DFT results

compound	space group	system	method	remark	result
Ba9Ga4	I4/m	-	optB88-vdW	-	electronic density of states near the Fermi level (within about 0.4 eV) 1.116 states/eV per atom
Ga8Al2AsPSb8	Cm	-	PET-OMat-S (machine-learned potential)	-	compression modulus 48 GPa
Fr2PtH2	I4/mmm	substitutional cobalt impurity at the platinum site, 1 in 5	HSE06	doubtful: it includes the strain energy of another functional's geometry	substitutional energy 2.24 eV
PtCu2 (10-10)	P-3m1	9.2 Å film	rVV10	-	electronic density of states near the Fermi level (within about 0.2 eV) 0.537 states/eV per atom